DFT results

When the bismuth ruthenium oxide BiRuO3 [R3c] is calculated with GGA-PBEsol, the enthalpy of formation is -1.04 eV atom⁻¹. When the cadmium zinc oxide CdZnO2 [P3m1] is calculated with MACE-MPA-0 (machine-learned potential), the enthalpy of formation is -1.31 eV atom⁻¹.